Relaxed structures from a DFT study of the reaction Si-O + CH3OH → Si-OCH3 + H-O of one molecule with one Si-O bond in amorphous Si2N2O

They can include metastable forms, forms that only their symmetry keeps from distorting, and reference structures, such as a clean host or a free molecule. Many lattices were held, and may come from another functional. Learned potentials proposed many of the starting structures, and made any amorphous part.

A cell of the film with the gas or its products, at a minimum along the reaction's path (1 C, 4 H, 44 N, 23 O and 44 Si atoms), relaxed in r2SCAN+rVV10:
116
Lattice="11.0211 -0.1372 0.0608 -0.1372 10.9211 0.0347 0.0607 0.0347 10.7902" pbc="T T T"
N 10.336 7.382 0.238
Si 1.775 1.797 0.372
N 6.752 2.058 0.416
Si 2.325 7.998 0.414
O 7.27 10.136 0.375
Si 9.244 6.139 0.747
Si 6.363 0.362 0.889
Si 5.741 3.426 0.897
N 9.761 4.433 0.935
N 3.09 6.514 0.945
O 5.823 6.948 0.886
N 2.949 0.702 0.993
O 9.897 9.91 1.216
O 1.219 2.923 1.369
Si 10.67 8.488 1.472
N 1.372 8.76 1.564
Si 0.011 3.871 1.844
H 8.521 -0.099 1.865
N 4.634 2.679 2.027
O 5.316 0.056 2.128
N 8.29 6.743 2.132
N 6.088 4.692 2.19
O 0.891 5.192 2.242
Si 6.585 6.362 2.21
O 7.766 0.402 2.253
Si 4.049 1.1 2.27
Si 2.397 5.815 2.4
O 0.719 0.688 2.833
N 10.545 7.878 3.037
Si 4.803 3.983 3.111
O 3.428 4.808 3.105
N 10.224 2.818 3.155
Si 1.232 8.356 3.232
O 6.098 7.159 3.583
N 2.076 6.941 3.684
Si 9.267 6.983 3.667
Si 7.619 0.138 3.882
N 3.505 0.814 3.897
Si 10.624 1.273 3.901
O 7.702 3.287 4.034
O 9.396 5.39 3.995
Si 1.824 0.432 4.062
Si 9.216 3.788 4.126
N 1.527 9.632 4.294
N 9.293 0.202 4.385
N 6.31 1.058 4.459
N 7.299 9.453 4.543
O 5.185 3.565 4.636
Si 6.036 8.295 4.768
Si 4.842 0.216 4.94
Si 6.528 2.694 4.966
N 4.671 9.376 4.965
N 0.828 1.457 5.088
Si 1.881 6.427 5.336
N 9.196 7.851 5.281
Si 8.805 9.571 5.356
O 9.739 3.487 5.617
O 2.685 5.08 5.747
N 0.229 6.268 5.909
Si 1.643 9.272 5.934
N 2.514 7.801 6.164
N 5.526 7.367 6.253
Si 4.136 8.351 6.269
Si 10.4 4.672 6.55
Si 10.389 7.525 6.526
O 2.384 10.609 6.463
N 4.902 0.646 6.637
N 6.914 2.751 6.619
Si 0.909 2.121 6.663
N 0.168 9.2 6.689
O 8.88 10.043 6.935
N 0.674 3.853 7.019
Si 2.376 4.128 7.053
N 2.566 2.397 7.154
N 8.854 5.105 7.313
Si 5.91 1.684 7.557
Si 7.517 4.019 7.646
Si 3.587 10.711 7.566
Si 10.33 10.247 7.717
N 10.922 1.037 7.757
Si 5.898 6.712 7.842
N 4.047 9.118 7.798
N 6.113 5.019 7.907
O 3.332 4.733 8.232
N 10.122 7.202 8.203
O 7.377 7.332 8.16
O 6.939 0.913 8.546
Si 8.673 6.402 8.475
N 4.87 2.615 8.557
Si 3.245 2.086 8.695
Si 4.838 4.29 8.809
N 3.186 0.407 8.985
N 8.04 3.294 9.136
Si 3.464 8.204 9.086
N 4.651 6.925 9.163
H 7.548 9.661 9.165
Si 10.621 1.774 9.313
N 10.453 9.6 9.321
Si 0.009 8.082 9.403
O 10.6 3.386 9.48
N 1.734 7.835 9.539
Si 7.687 1.75 9.734
N 9.204 1.013 9.988
O 2.529 2.758 9.982
N 8.605 5.723 10.026
H 6.127 8.958 9.98
Si 9.247 4.117 10.099
C 7.17 9.243 10.098
N 0.553 1.067 10.42
H 7.745 8.36 10.379
O 5.313 0.231 10.465
N 5.072 4.561 10.508
Si 3.644 10.739 10.548
N 3.616 9.048 10.601
Si 10.151 10.724 10.592
Si 4.696 6.232 10.828

A cell of the film after the reaction (1 C, 4 H, 44 N, 23 O and 44 Si atoms), relaxed in r2SCAN+rVV10:
116
Lattice="11.0211 -0.1372 0.0608 -0.1372 10.9211 0.0347 0.0607 0.0347 10.7902" pbc="T T T"
N 10.336 7.383 0.238
Si 1.775 1.797 0.37
N 6.75 2.058 0.414
Si 2.324 7.998 0.414
O 7.272 10.135 0.38
Si 9.243 6.14 0.747
Si 6.363 0.362 0.888
Si 5.741 3.426 0.896
N 9.761 4.434 0.935
N 3.089 6.513 0.944
O 5.822 6.946 0.886
N 2.95 0.703 0.991
O 9.899 9.912 1.217
O 1.217 2.923 1.367
Si 10.671 8.488 1.473
N 1.373 8.76 1.564
Si 0.011 3.871 1.844
H 8.521 -0.094 1.864
N 4.635 2.679 2.028
O 5.314 0.057 2.128
N 8.29 6.744 2.132
N 6.088 4.692 2.19
O 0.892 5.19 2.244
Si 6.585 6.362 2.209
O 7.766 0.407 2.254
Si 4.048 1.101 2.27
Si 2.397 5.815 2.401
O 0.72 0.688 2.833
N 10.545 7.878 3.038
Si 4.804 3.984 3.111
O 3.43 4.81 3.105
N 10.224 2.818 3.155
Si 1.233 8.356 3.232
O 6.098 7.159 3.582
N 2.077 6.941 3.684
Si 9.267 6.983 3.667
Si 7.619 0.139 3.882
N 3.505 0.814 3.897
Si 10.624 1.273 3.901
O 7.703 3.287 4.033
O 9.396 5.39 3.995
Si 1.824 0.433 4.063
Si 9.216 3.788 4.126
N 1.527 9.632 4.294
N 9.293 0.201 4.385
N 6.31 1.058 4.46
N 7.3 9.453 4.542
O 5.186 3.566 4.636
Si 6.036 8.295 4.768
Si 4.842 0.216 4.939
Si 6.528 2.694 4.966
N 4.672 9.376 4.964
N 0.828 1.457 5.088
Si 1.881 6.427 5.336
N 9.196 7.851 5.281
Si 8.805 9.571 5.355
O 9.739 3.488 5.617
O 2.684 5.079 5.747
N 0.229 6.268 5.909
Si 1.643 9.273 5.934
N 2.513 7.801 6.164
N 5.525 7.367 6.253
Si 4.136 8.351 6.268
Si 10.4 4.672 6.55
Si 10.389 7.526 6.526
O 2.384 10.609 6.463
N 4.902 0.646 6.636
N 6.915 2.752 6.619
Si 0.908 2.121 6.663
N 0.167 9.201 6.688
O 8.879 10.042 6.935
N 0.674 3.854 7.02
Si 2.375 4.128 7.053
N 2.565 2.396 7.153
N 8.854 5.105 7.313
Si 5.91 1.684 7.556
Si 7.517 4.02 7.646
Si 3.588 10.71 7.566
Si 10.328 10.248 7.717
N 10.919 1.038 7.756
Si 5.897 6.712 7.842
N 4.048 9.118 7.798
N 6.113 5.019 7.908
O 3.332 4.733 8.231
N 10.121 7.202 8.203
O 7.376 7.332 8.159
O 6.94 0.915 8.545
Si 8.673 6.403 8.475
N 4.87 2.615 8.556
Si 3.245 2.086 8.694
Si 4.837 4.289 8.808
N 3.187 0.406 8.985
N 8.04 3.295 9.137
Si 3.464 8.204 9.086
N 4.651 6.925 9.163
H 7.5 9.674 9.158
Si 10.62 1.775 9.313
N 10.45 9.601 9.321
Si 0.009 8.083 9.403
O 10.6 3.386 9.48
N 1.733 7.836 9.538
Si 7.687 1.751 9.734
N 9.204 1.015 9.991
O 2.529 2.758 9.98
N 8.605 5.724 10.026
H 6.137 8.912 10.024
Si 9.247 4.118 10.099
C 7.17 9.24 10.103
N 0.553 1.067 10.418
H 7.793 8.381 10.36
O 5.316 0.225 10.463
N 5.07 4.56 10.508
Si 3.645 10.738 10.547
N 3.616 9.047 10.601
Si 10.15 10.725 10.593
Si 4.695 6.23 10.828

A cell of the film with the gas or its products, at a minimum along the reaction's path (1 C, 4 H, 44 N, 23 O and 44 Si atoms), relaxed in r2SCAN+rVV10:
116
Lattice="11.0211 -0.1372 0.0608 -0.1372 10.9211 0.0347 0.0607 0.0347 10.7902" pbc="T T T"
Si 4.664 6.248 0.11
N 10.398 7.457 0.296
Si 1.789 1.908 0.426
N 6.844 2.167 0.531
Si 2.417 8.094 0.494
Si 9.3 6.215 0.816
Si 5.765 3.491 0.965
N 9.803 4.515 0.996
N 3.138 6.587 1.015
O 5.842 6.97 0.993
Si 6.353 0.514 1.083
N 2.879 0.767 1.081
H 7.958 8.914 1.095
O 10.046 9.986 1.267
O 1.25 3.031 1.426
Si 10.767 8.557 1.531
N 1.461 8.822 1.651
Si 0.043 3.964 1.919
O 7.635 0.191 2.127
N 4.645 2.721 2.076
O 5.21 0.061 2.203
N 8.328 6.789 2.208
Si 3.997 1.163 2.341
N 6.116 4.721 2.266
O 0.926 5.284 2.319
Si 6.624 6.38 2.305
Si 2.441 5.887 2.477
O 0.756 0.766 2.894
N 10.606 7.929 3.087
N 10.26 2.902 3.218
Si 4.827 4.011 3.184
O 3.462 4.858 3.169
Si 1.287 8.42 3.313
Si 7.628 0.13 3.739
Si 9.319 7.059 3.735
O 6.12 7.175 3.667
N 2.139 7.011 3.766
Si 10.626 1.331 3.93
N 3.507 0.9 3.985
Si 1.832 0.506 4.144
O 7.743 3.362 4.098
O 9.441 5.465 4.077
Si 9.254 3.862 4.199
N 9.282 0.264 4.341
N 1.556 9.701 4.371
N 6.367 1.086 4.466
N 7.328 9.485 4.546
O 5.225 3.578 4.698
Si 6.072 8.348 4.821
Si 4.89 0.281 4.971
Si 6.584 2.709 5.008
N 4.707 9.437 5.021
N 0.811 1.515 5.156
N 9.246 7.945 5.334
Si 1.928 6.506 5.417
Si 8.816 9.671 5.364
O 9.771 3.568 5.693
O 2.725 5.152 5.815
N 0.27 6.355 5.98
Si 1.685 9.344 6.009
N 5.574 7.444 6.329
N 2.563 7.878 6.251
Si 4.187 8.431 6.339
O 2.42 10.684 6.533
Si 10.435 4.761 6.614
Si 10.425 7.617 6.588
N 4.949 0.72 6.678
Si 0.919 2.205 6.719
N 6.967 2.802 6.675
N 0.214 9.277 6.765
O 8.925 10.145 6.947
N 0.705 3.94 7.086
Si 2.408 4.203 7.12
N 2.583 2.47 7.216
N 8.887 5.191 7.382
Si 5.945 1.757 7.609
Si 3.629 10.799 7.62
Si 7.553 4.091 7.695
N 10.922 1.129 7.807
Si 10.362 10.334 7.76
Si 5.947 6.794 7.915
N 4.122 9.214 7.867
N 6.157 5.099 7.968
O 3.37 4.817 8.295
N 10.166 7.287 8.274
O 7.417 7.433 8.264
Si 8.717 6.487 8.548
N 4.901 2.699 8.587
O 6.927 0.968 8.656
Si 3.277 2.166 8.752
Si 4.876 4.364 8.862
N 3.223 0.485 9.044
N 8.06 3.366 9.196
N 4.712 7.017 9.249
Si 3.541 8.313 9.164
Si 10.611 1.854 9.356
N 10.52 9.697 9.37
O 10.601 3.464 9.53
Si 0.078 8.174 9.461
N 1.811 7.957 9.619
Si 7.718 1.835 9.825
H 6.455 10.319 9.903
N 9.214 1.049 10.052
O 2.593 2.846 10.052
N 8.635 5.809 10.1
Si 9.264 4.199 10.169
H 8.519 9.087 10.152
N 0.579 1.194 10.45
O 5.235 0.592 10.641
N 5.106 4.622 10.566
H 7.044 8.185 10.606
Si 3.638 10.865 10.641
N 3.716 9.165 10.679
Si 10.232 10.815 10.666
O 6.913 10.214 10.763
C 7.695 9.01 10.857

A cell of the film after the reaction (1 C, 4 H, 44 N, 23 O and 44 Si atoms), relaxed in r2SCAN+rVV10:
116
Lattice="11.0211 -0.1372 0.0608 -0.1372 10.9211 0.0347 0.0607 0.0347 10.7902" pbc="T T T"
Si 4.692 6.25 0.131
N 10.409 7.421 0.328
Si 1.813 1.849 0.461
N 6.785 2.122 0.482
Si 2.381 8.039 0.506
O 7.377 10.222 0.465
Si 9.308 6.188 0.837
Si 5.796 3.49 0.99
N 9.828 4.48 1.018
N 3.15 6.56 1.034
O 5.882 6.999 0.973
N 3.025 0.772 1.066
Si 6.639 0.462 1.186
O 9.991 9.941 1.311
O 1.287 2.98 1.464
Si 10.74 8.533 1.564
N 1.447 8.804 1.661
Si 0.072 3.923 1.939
N 4.707 2.728 2.126
O 5.349 0.081 2.157
N 8.351 6.79 2.22
N 6.143 4.749 2.28
O 0.952 5.245 2.335
Si 6.647 6.418 2.3
O 7.799 0.617 2.366
Si 4.122 1.151 2.358
Si 2.458 5.864 2.497
O 0.793 0.74 2.907
N 10.619 7.908 3.126
N 10.29 2.873 3.246
Si 4.867 4.035 3.211
O 3.488 4.852 3.197
Si 1.298 8.402 3.326
O 6.148 7.211 3.669
N 2.149 6.991 3.781
Si 9.328 7.037 3.758
Si 7.702 0.211 3.897
N 3.569 0.858 3.979
Si 10.677 1.31 3.97
Si 1.885 0.484 4.144
O 7.759 3.344 4.126
O 9.453 5.441 4.088
Si 9.275 3.837 4.214
N 1.587 9.683 4.386
N 9.358 0.26 4.483
N 6.374 1.093 4.578
N 7.362 9.514 4.593
O 5.251 3.614 4.733
Si 6.106 8.362 4.844
Si 4.912 0.268 5.024
Si 6.591 2.727 5.046
N 4.732 9.432 5.056
N 0.887 1.51 5.163
Si 1.94 6.482 5.431
N 9.249 7.912 5.366
Si 8.852 9.642 5.427
O 9.787 3.54 5.71
O 2.742 5.134 5.84
N 0.285 6.325 5.999
Si 1.69 9.324 6.027
N 5.592 7.429 6.342
N 2.573 7.857 6.262
Si 4.199 8.406 6.354
Si 10.453 4.729 6.632
Si 10.436 7.582 6.612
O 2.418 10.663 6.569
N 4.94 0.707 6.725
Si 0.956 2.17 6.737
N 6.977 2.799 6.712
N 0.217 9.252 6.783
O 8.922 10.096 7.02
N 0.724 3.905 7.1
Si 2.422 4.182 7.141
N 2.613 2.448 7.239
N 8.905 5.167 7.397
Si 5.933 1.772 7.617
Si 3.632 10.763 7.647
Si 7.571 4.084 7.726
N 10.982 1.083 7.839
Si 10.369 10.297 7.807
Si 5.957 6.772 7.927
N 4.111 9.177 7.89
N 6.162 5.076 7.989
O 3.372 4.79 8.325
N 10.178 7.255 8.293
O 7.431 7.388 8.267
N 4.909 2.686 8.642
Si 8.731 6.459 8.569
O 6.887 0.961 8.696
Si 3.286 2.151 8.779
Si 4.882 4.362 8.897
N 3.287 0.467 9.084
N 8.096 3.35 9.208
Si 3.514 8.253 9.169
N 4.704 6.977 9.252
H 7.553 9.673 9.271
Si 10.678 1.814 9.393
N 10.485 9.658 9.415
Si 0.057 8.145 9.494
O 10.655 3.428 9.557
N 1.79 7.901 9.627
H 5.849 0.366 9.691
Si 7.751 1.827 9.835
N 9.247 1.063 10.041
O 2.559 2.807 10.063
N 8.664 5.77 10.116
Si 9.313 4.168 10.183
H 6.195 8.96 10.197
C 7.231 9.289 10.241
N 0.588 1.115 10.52
H 7.847 8.428 10.508
O 5.41 0.23 10.572
N 5.122 4.615 10.597
N 3.678 9.095 10.693
Si 3.669 10.774 10.654
Si 10.168 10.772 10.71

A cell of the film with the gas or its products, at a minimum along the reaction's path (1 C, 4 H, 44 N, 23 O and 44 Si atoms), relaxed in r2SCAN+rVV10:
116
Lattice="11.2643 -0.0167 0.0338 -0.0167 10.9049 0.0564 0.0338 0.0564 10.6655" pbc="T T T"
Si 6.092 7.486 0.214
N 0.942 2.811 0.302
H 0.152 5.42 0.394
Si 8.979 5.935 0.386
N 2.364 8.086 0.376
Si 0.928 9.027 0.406
Si 0.397 1.161 0.642
O 1.729 5.411 0.722
N 7.157 6.298 0.825
N 6.492 10.754 1.033
N 3.484 3.355 1.088
Si 6.568 4.785 1.215
Si 4.985 9.867 1.162
N 1.254 10.58 1.158
Si 1.871 3.862 1.266
Si 1.886 6.878 1.467
O 5.353 8.288 1.453
O 5.705 2.319 1.685
N 0.334 7.73 1.673
O 10.644 1.147 1.924
O 7.671 3.973 2.035
N 9.618 5.72 1.993
Si 6.701 1.092 2.135
O 8.233 1.574 2.236
O 5.179 4.921 2.204
N 3.993 10.653 2.264
Si 4.544 3.189 2.365
Si 2.318 10.48 2.561
O 1.39 3.984 2.828
N 2.893 6.528 2.816
Si 10.46 6.976 2.82
Si 9.445 0.736 2.911
O 8.813 10.134 2.935
Si 8.779 4.617 3.003
Si 4.453 6.041 3.356
O 2.154 9.056 3.384
O 9.155 7.717 3.473
O 2.389 0.737 3.632
N 6.039 0.767 3.602
N 10.026 3.665 3.579
Si 4.172 0.744 3.724
N 4.149 2.574 3.842
Si 0.276 4.436 3.943
Si 2.996 7.828 4
N 4.725 7.571 4.071
Si 8.445 9.027 4.08
O 7.831 5.151 4.217
N 0.074 6.209 4.184
N 9.869 1.034 4.556
N 4.914 5.043 4.631
N 6.82 9.195 4.717
Si 10.123 2.661 4.954
Si 6.266 10.824 5.058
Si 4.673 3.449 5.188
Si 6.553 5.101 5.209
N 4.504 10.874 5.306
N 0.363 3.427 5.388
Si 5.77 8.011 5.376
N 9.304 9.44 5.438
N 2.37 7.363 5.519
Si 0.747 6.854 5.724
N 6.299 3.444 5.814
Si 9.17 0.161 5.926
N 6.732 6.668 5.976
N 7.444 0.689 6.109
N 9.012 2.868 6.181
O 3.602 3.275 6.373
Si 7.41 2.379 6.574
N 4.619 8.553 6.604
Si 3.769 10.139 6.635
O 0.91 5.552 6.694
N 0.129 8.114 6.798
O 2.117 10.035 6.83
Si 3.391 7.359 6.93
Si 9.854 8.854 6.897
Si 0.614 3.978 6.979
O 8.882 5.375 7.171
N 3.845 5.807 7.398
Si 7.715 6.53 7.391
N 10.068 10.57 7.421
Si 9.134 3.795 7.601
Si 3.274 4.136 7.71
O 4.197 0.218 7.788
N 8.641 7.976 7.83
Si 1.29 8.989 7.851
N 1.775 3.417 8.131
N 7.688 3.057 8.217
N 10.67 3.574 8.205
N 2.64 8.054 8.349
N 6.637 5.716 8.494
H 10.629 6.14 8.481
Si 4.922 5.76 8.763
O 6.491 0.312 9.04
H 1.007 5.717 9.019
N 4.256 4.169 9.055
Si 10.425 10.696 9.091
Si 4.858 0.262 9.226
Si 0.523 2.809 9.253
Si 7.191 4.271 9.297
C 0.066 6.195 9.268
N 0.415 9.462 9.355
H 0.241 7.226 9.541
Si 8.576 8.477 9.487
N 11.142 1.199 9.678
Si 3.558 8.279 9.809
N 4.734 7.006 9.931
N 8.993 10.143 9.889
O 4.418 1.634 9.952
O 8.583 4.731 10.042
N 6.992 8.687 10.001
N 4.321 9.82 10.202
Si 7.299 10.377 10.231
Si 4.574 3.176 10.358
O 10.749 5.482 10.412
O 9.356 7.457 10.442
N 6.126 3.918 10.562

A cell of the film after the reaction (1 C, 4 H, 44 N, 23 O and 44 Si atoms), relaxed in r2SCAN+rVV10:
116
Lattice="11.2643 -0.0167 0.0338 -0.0167 10.9049 0.0564 0.0338 0.0564 10.6655" pbc="T T T"
N 0.902 2.88 0.183
Si 5.966 7.514 0.194
H 3.681 5.602 0.329
N 2.257 8.085 0.331
Si 0.846 9.06 0.412
O 2.74 5.479 0.542
Si 8.639 6.038 0.504
Si 0.376 1.224 0.585
O 0.652 5.456 0.848
N 6.948 6.291 0.868
N 3.385 3.156 0.99
N 6.425 10.766 0.994
Si 1.841 4.025 1.089
Si 4.9 9.898 1.121
N 1.215 10.636 1.113
Si 6.419 4.73 1.243
Si 1.759 6.809 1.36
O 5.237 8.314 1.425
O 5.667 2.343 1.665
N 0.246 7.869 1.673
O 10.596 1.203 1.855
N 9.481 5.817 1.958
Si 6.651 1.101 2.108
O 7.567 4.026 2.091
O 4.982 4.89 2.128
O 8.18 1.603 2.182
N 3.924 10.69 2.226
Si 4.4 3.107 2.293
Si 2.246 10.519 2.533
O 1.442 4.081 2.719
N 2.744 6.557 2.801
Si 10.394 7.06 2.774
Si 9.408 0.782 2.857
O 8.752 10.183 2.908
Si 8.741 4.668 2.993
Si 4.313 6.04 3.326
O 2.082 9.11 3.377
N 10.027 3.71 3.477
O 9.079 7.761 3.463
O 2.33 0.758 3.621
N 5.988 0.772 3.572
Si 4.109 0.745 3.704
N 4.093 2.565 3.812
Si 0.287 4.491 3.83
N 4.622 7.57 4.035
Si 2.883 7.848 3.965
N 0.01 6.251 4.129
Si 8.379 9.076 4.055
O 7.846 5.184 4.252
N 9.842 1.088 4.504
N 4.888 5.046 4.564
N 6.752 9.207 4.697
Si 10.113 2.723 4.876
Si 6.211 10.844 5.036
Si 4.653 3.453 5.13
Si 6.512 5.129 5.173
N 0.353 3.506 5.306
Si 5.686 8.016 5.332
N 4.447 10.869 5.272
N 9.245 9.499 5.403
N 2.285 7.365 5.496
Si 0.653 6.883 5.7
N 6.268 3.476 5.783
Si 9.134 0.218 5.884
N 6.659 6.684 5.961
N 7.407 0.739 6.064
N 8.984 2.935 6.098
O 3.599 3.266 6.327
Si 7.393 2.426 6.529
N 4.543 8.545 6.57
Si 3.701 10.127 6.592
O 0.792 5.626 6.74
N 0.043 8.15 6.761
O 2.057 10.03 6.827
Si 0.586 4.028 6.919
Si 3.319 7.346 6.891
Si 9.78 8.904 6.864
O 8.865 5.435 7.15
N 3.823 5.798 7.346
Si 7.677 6.563 7.358
N 9.996 10.612 7.4
Si 9.124 3.849 7.52
O 4.173 0.201 7.729
Si 3.26 4.119 7.661
N 8.57 8.022 7.796
Si 1.212 8.972 7.833
N 1.748 3.419 8.043
N 10.644 3.599 8.139
N 7.705 3.11 8.187
N 2.556 8.015 8.312
N 6.638 5.743 8.505
Si 4.91 5.75 8.7
O 6.489 0.214 8.973
N 4.239 4.159 9.015
Si 10.378 10.696 9.068
Si 4.857 0.208 9.151
Si 0.497 2.8 9.16
Si 7.223 4.298 9.308
N 0.338 9.439 9.332
H 1.196 5.483 9.476
Si 8.551 8.451 9.467
N 11.109 1.205 9.623
Si 3.455 8.274 9.771
O 4.483 1.6 9.851
H 10.746 5.121 9.916
N 4.659 6.996 9.886
N 8.97 10.109 9.899
H 0.11 6.79 9.958
N 6.979 8.65 10.037
O 8.592 4.79 10.137
C 0.349 5.743 10.114
N 4.263 9.803 10.15
Si 7.272 10.348 10.228
Si 4.556 3.122 10.303
O 9.305 7.339 10.366
N 6.107 3.906 10.526

A cell of the film with the gas or its products, at a minimum along the reaction's path (1 C, 4 H, 44 N, 23 O and 44 Si atoms), relaxed in r2SCAN+rVV10:
116
Lattice="10.8818 0.0427 0.0285 0.0427 10.5321 -0.1121 0.0285 -0.1121 10.9284" pbc="T T T"
Si 2.931 0.192 0.071
Si 0.799 2.44 0.315
N 9.313 5.357 0.265
Si 7.285 0.168 0.62
Si 8.965 3.632 0.555
Si 2.376 5.103 0.647
Si 5.309 6.179 0.746
N 6.957 6.543 1.325
N 4.805 7.743 1.337
N 3.992 5.162 1.354
O 6.859 9.49 1.42
O 7.322 1.471 1.544
Si 8.647 6.374 1.535
N 9.467 7.968 1.496
N 3.545 0.037 1.628
N 1.982 8.007 1.586
Si 3.53 8.79 1.771
N 0.965 2.467 1.935
O 1.381 5.462 1.894
Si 6.371 8.04 1.932
N 9.073 3.1 2.266
Si 1.545 6.84 2.737
Si 7.856 2.061 2.943
O 0.193 9.775 2.902
Si 10.67 2.931 3.003
Si 10.147 8.493 3.033
Si 3.882 5.318 3.097
O 8.877 5.834 3.098
Si 3.493 0.29 3.346
N 3.802 9.16 3.459
N 6.705 8.077 3.596
N 5.45 5.487 3.735
N 2.934 6.636 3.695
N 0.145 7.128 3.68
N 3.041 4.054 3.828
N 7.357 0.573 3.943
O 2.061 0.74 3.912
N 6.854 2.951 4.015
N 0.091 4.273 4.044
O 10.442 1.667 4.102
Si 0.534 0.324 4.183
Si 10.076 5.78 4.233
O 9.07 8.943 4.151
Si 7.548 9.448 4.238
N 4.479 1.389 4.265
Si 6.154 6.813 4.644
Si 3.543 7.94 4.58
Si 6.155 1.53 4.722
Si 3.65 2.824 4.839
Si 6.173 4.311 4.75
Si 1.597 4.291 4.859
N 6.983 5.588 5.619
N 4.909 7.493 5.562
N 2.16 2.9 5.682
O 6.994 9.367 5.746
N 0.52 10.239 5.71
N 5.024 3.444 5.791
O 1.362 5.516 5.985
N 9.631 5.916 5.993
N 2.774 8.502 5.972
O 9.185 1.159 6.402
O 8.192 3.543 6.501
N 6.449 1.381 6.598
H 3.544 5.018 6.702
Si 8.247 5.179 6.73
Si 1.391 9.079 6.664
H 5.694 5.694 6.758
Si 0.166 6.192 6.921
Si 4.221 8.336 6.875
Si 10.623 0.74 7.02
Si 6.496 10.173 7.027
Si 8.076 2.077 7.108
O 0.467 7.789 7.079
Si 2.06 2.645 7.316
Si 5.15 2.553 7.27
N 4.847 9.884 7.308
O 0.635 1.929 7.546
N 3.594 1.824 7.575
C 3.945 5.088 7.7
O 5.287 5.56 7.658
O 6.773 7.349 7.799
O 1.87 4.024 8.115
N 2.06 9.929 8.073
N 7.676 9.777 8.191
Si 3.566 0.232 8.264
H 3.963 4.162 8.258
H 3.361 5.795 8.269
O 4.104 7.622 8.328
N 10.379 10.467 8.396
N 8.069 5.175 8.506
N 10.786 5.63 8.613
N 5.943 3.118 8.681
N 8.244 1.759 8.759
Si 5.511 7.008 8.891
Si 7.51 8.272 8.935
Si 8.796 0.181 9.117
Si 0.859 10.135 9.349
Si 6.711 4.53 9.437
Si 1.292 4.884 9.368
Si 9.306 5.884 9.518
N 8.873 7.562 9.693
O 3.958 0.54 9.812
Si 6.91 2.16 9.752
O 6.162 8.241 9.875
N 5.575 5.693 10.016
N 2.081 6.19 10.289
N 0.416 8.702 10.275
O 6.408 0.747 10.368
O 2.965 8.955 10.528
N 1.427 0.792 10.566
N 1.643 3.768 10.64
O 10.133 2.623 10.705
N 7.396 3.487 10.717
N 8.824 10.124 10.651
Si 1.784 7.818 10.812
Si 9.675 8.591 10.847

A cell of the film after the reaction (1 C, 4 H, 44 N, 23 O and 44 Si atoms), relaxed in r2SCAN+rVV10:
116
Lattice="10.8818 0.0427 0.0285 0.0427 10.5321 -0.1121 0.0285 -0.1121 10.9284" pbc="T T T"
Si 2.958 0.172 0.006
N 9.338 5.361 0.222
Si 0.832 2.445 0.278
Si 8.998 3.633 0.514
Si 7.318 0.178 0.588
Si 2.407 5.107 0.611
Si 5.349 6.178 0.705
N 4.016 5.175 1.319
N 6.988 6.549 1.294
N 4.837 7.744 1.298
O 6.884 9.48 1.358
N 3.601 10.526 1.449
O 7.347 1.474 1.515
Si 8.678 6.376 1.494
N 2.017 8.03 1.532
N 9.491 7.975 1.452
O 1.398 5.485 1.844
Si 3.575 8.766 1.777
N 0.992 2.473 1.898
Si 6.403 8.04 1.907
N 9.101 3.106 2.224
Si 1.558 6.861 2.691
O 0.203 9.788 2.845
Si 7.871 2.082 2.911
Si 10.694 2.946 2.964
Si 10.156 8.506 2.991
Si 3.905 5.337 3.061
O 8.916 5.846 3.051
Si 3.51 0.303 3.288
N 3.829 9.179 3.436
N 2.951 6.662 3.643
N 0.165 7.151 3.641
N 6.712 8.096 3.571
N 5.455 5.515 3.71
N 3.053 4.078 3.784
N 7.362 0.596 3.911
O 2.076 0.737 3.851
N 6.868 2.979 3.97
N 0.113 4.29 4.002
Si 0.548 0.333 4.128
O 10.465 1.681 4.063
O 9.081 8.968 4.103
N 4.489 1.41 4.198
Si 10.093 5.795 4.206
Si 7.555 9.47 4.202
Si 3.566 7.946 4.543
Si 6.187 6.815 4.639
Si 6.161 1.569 4.684
Si 6.201 4.348 4.726
Si 3.669 2.846 4.787
Si 1.616 4.308 4.818
N 7.086 5.604 5.498
N 4.935 7.535 5.527
N 2.174 2.905 5.627
N 5.049 3.442 5.736
O 7.019 9.39 5.718
N 0.531 10.244 5.656
O 1.388 5.533 5.944
N 2.788 8.513 5.932
N 9.663 5.929 5.967
O 9.194 1.171 6.356
O 8.207 3.562 6.474
N 6.461 1.4 6.563
Si 1.397 9.091 6.612
H 3.568 4.945 6.691
Si 8.243 5.21 6.684
Si 4.249 8.387 6.795
Si 0.191 6.199 6.888
Si 10.631 0.748 6.965
Si 6.522 10.201 6.992
Si 8.091 2.096 7.068
O 0.497 7.798 7.051
Si 5.168 2.599 7.233
Si 2.071 2.664 7.261
N 4.863 9.904 7.278
O 0.659 1.921 7.495
N 3.61 1.86 7.534
O 5.246 5.675 7.57
C 3.968 5.136 7.678
O 6.849 7.353 7.694
N 2.084 9.939 8.019
O 1.86 4.023 8.071
Si 3.574 0.281 8.198
H 3.282 5.819 8.17
N 7.671 9.789 8.177
H 3.989 4.243 8.307
N 10.395 10.464 8.342
O 4.103 7.69 8.361
N 8.09 5.182 8.473
N 5.973 3.118 8.646
N 10.811 5.649 8.584
N 8.269 1.759 8.716
Si 5.601 6.842 8.737
Si 7.511 8.262 8.881
Si 8.815 0.183 9.077
H 3.755 8.288 9.124
Si 1.312 4.886 9.329
Si 0.871 10.14 9.297
Si 6.751 4.51 9.405
Si 9.324 5.895 9.479
Si 6.937 2.153 9.713
N 8.886 7.576 9.653
O 3.987 0.523 9.754
O 6.142 8.145 9.769
N 5.615 5.646 9.995
N 0.434 8.711 10.234
O 6.429 0.747 10.338
N 2.102 6.195 10.251
O 2.996 8.908 10.359
N 1.458 0.783 10.521
N 1.68 3.771 10.601
N 8.857 10.142 10.616
O 10.172 2.627 10.663
N 7.436 3.47 10.681
Si 1.782 7.808 10.774
Si 9.686 8.602 10.806
